Computed values

compound; symmetry; system; theory; DOS near EF (about ±0.4 eV) [states/eV per atom]
Fe1 La1 Si1; P4/nmm; neutral vacant Si site (Va_Si), 24-site supercell; r²SCAN; 0.929
ordered Al1.5In4.5S7; Pm; -; PBEsol; 0.167